{"compound": "an extra Cl atom in amorphous Ru70Ta30", "system": "mean over cells, most stable site half filled in equilibrium with ideal Cl2 gas", "method": "PBEsol on rescaled r2SCAN geometries", "remark": "not checked against measurements; a most stable site has a host atom moved to another place, and a lower one may have been missed; a learned potential made the glass", "log10 of the gas pressure in bar (25 °C)": 34.0, "log10 of the gas pressure in bar (100 °C)": 29.1, "log10 of the gas pressure in bar (400 °C)": 20.2}
{"compound": "one sulfur atom introduced into the amorphous WN structure", "system": "mean over supercells, 50 % occupancy of the lowest-energy site vs. ideal triplet S2 gas", "method": "PBEsol on rescaled r2SCAN geometries", "remark": "not checked against measurements; the glass itself settled at a site, which makes this unsure; a most stable site has a host atom moved to another place, and a lower one may have been missed; a learned potential made the glass", "log10 of the gas pressure in bar (25 °C)": -32.5, "log10 of the gas pressure in bar (100 °C)": -23.9, "log10 of the gas pressure in bar (400 °C)": -8.9}
{"compound": "an extra O atom in amorphous Ru80P20", "system": "mean over cells, most stable site half filled in equilibrium with ideal triplet O2 gas", "method": "RPBE on rescaled r2SCAN geometries", "remark": "not checked against measurements; a most stable site has a host atom moved to another place, and a lower one may have been missed; a learned potential made the glass", "log10 of the gas pressure in bar (25 °C)": 3.7, "log10 of the gas pressure in bar (100 °C)": 4.9, "log10 of the gas pressure in bar (400 °C)": 7.0}